{"formula": "alpha-Al2O3", "sg": "R-3c", "case": "vacancy of Al, charge +2, spin 3/2, about C1 symmetry", "xc": "DD-PBE0 on HSE06 geometries", "remark": "a lower, rearranged state exists; the state is in doubt", "integrated spin density summed over all Al sites [electrons]": -0.05, "integrated spin density summed over all O sites [electrons]": 3.05}